First-principles data

## sinoite (disilicon dinitride oxide), C(N)-B(Si) associate, charge -1, spin 1/2, about C1 symmetry, nucleus: Si with 1 O at 1.64 Å, 2 N at 1.73 to 1.74 Å and 1 C at 1.81 Å, 1.81 Å from the atom with the most spin
PBEsol on HSE06 geometries results
remark: the isotropic part lacks core polarization
²⁹Si Fermi contact term: 33.3 MHz
²⁹Si anisotropic HFCC A_aniso (A∥ = A_iso + 2A_aniso): -1.96 MHz

## 4H-silicon carbide, B(C)-Al(Si) associate, 4H polytype, charge -1, spin 1/2, on the hexagonal site of Si and the quasi-cubic site of C, about Cs symmetry, nucleus: Si with 3 C at 1.89 to 1.91 Å and 1 B at 1.91 Å, 1.91 Å from the atom with the most spin, mean of 2 alike
PBEsol on HSE06 geometries results
remark: the isotropic part lacks core polarization
²⁹Si Fermi contact term: 13.0 MHz
²⁹Si anisotropic HFCC A_aniso (A∥ = A_iso + 2A_aniso): -2.08 MHz

## zinc-blende SiGe (F-43m), interstitial Co, an ordered alloy, charge 0, spin 3/2, about Td symmetry, nucleus: Si with 4 Ge at 2.40 Å, 7.21 Å from the atom with the most spin, mean of 4 alike
PBEsol on HSE06 geometries results
remark: not a gapped ground state in this method; the isotropic part lacks core polarization
²⁹Si Fermi contact term: -2.62 MHz
²⁹Si anisotropic HFCC A_aniso (A∥ = A_iso + 2A_aniso): -0.06 MHz

## ZrSiO4 (I41/amd), N on O's site next to Y on Zr's site, charge 0, spin 1, about Cs symmetry, nucleus: Si with 3 O at 1.58 to 1.60 Å and 1 N at 1.78 Å, 1.78 Å from the atom with the most spin
r²SCAN on HSE06 geometries results
remark: the isotropic part lacks core polarization
²⁹Si Fermi contact term: 27.5 MHz
²⁹Si anisotropic HFCC A_aniso (A∥ = A_iso + 2A_aniso): -0.14 MHz